rutile SnO2 in P4_2/mnm, Hg-for-Sn substitution (Hg_Sn), charge +1, spin 1/2, about C2h symmetry, nucleus: Sn with 6 O at 2.04 to 2.13 Å, 3.88 Å from the atom with the most spin, mean of 2 alike / HSE06 (remark: the isotropic part lacks core polarization) / smallest-magnitude principal value of the ¹¹⁹Sn hyperfine tensor: 26.4 MHz / ¹¹⁹Sn hyperfine A-tensor eigenvalue with the second-largest absolute value: 28.0 MHz / A(¹¹⁹Sn) principal value (largest in magnitude): 28.6 MHz